DFT results

Calculations on LaAuO2 (R-3m) (ε_biax = +1% in the (0001) plane) with MACE-MPA-0 (machine-learned potential) yield a cell volume per atom of 19.8 Å^3/atom.
With PBEsol, we obtain for RbK2TlBr4 (P2/m) (ε_biax = +3.6% in the (001) plane) an εs of 9.5.
With HSE06, we obtain for SrMg2N2 (P-3m1) (uniaxial [1-100] strain of -1.5%) a calculated min. direct gap of 2.861 eV.
With r2SCAN, we obtain for InGa2AsBi2 (I-4m2) (lattice parameters set to InGa2AsSb2 values) a mean distance to the closest neighbouring atom of 2.610 angstrom and an avg. NN distance at the Bi site (4 neighbors) of 2.733 angstrom.
With HSEsol, we obtain for TCNE (P2_1/c) (pressurized to 1.5 GPa) a calculated band gap Eg of 2.80 eV.
With PET-OMAD-S (machine-learned potential), we obtain for TlSe-type KInS2 (I4/mcm) a G_Hill of 13.58 GPa, a polycrystalline Young's modulus (Hill) of 34.49 GPa, a single-crystal elastic constant C11 of 44.51 GPa, a single-crystal elastic constant C12 of 10.26 GPa, a single-crystal elastic constant C13 of 8.13 GPa and a single-crystal elastic constant C33 of 93.11 GPa.
With r2SCAN+SOC, we obtain for SnBi4S7 (P-3m1) (remark: doubtful: it includes the strain energy of another functional's geometry) a ΔHf of -0.31 eV/atom.
With r2SCAN, we obtain for Sr2SbH (P4/nmm) a cell volume per atom of 27.3 Å^3/atom.